CaPdO3 (C2/m, no. 12) was studied in r2SCAN meta-GGA, where its ε(0) equals 21.

ordered AlP0.25As0.75 (Pm, no. 6) was studied in DFT (PBEsol), where its ε(0) equals 11.

Within DFT (PBEsol), Rb2ZnCl2Br2 (I4/mmm, no. 139) is found to have an ε(0) of 16.

Within DFT (PBEsol), BaYAgSSe2 (Cmcm) is found to have an ε(0) of 16.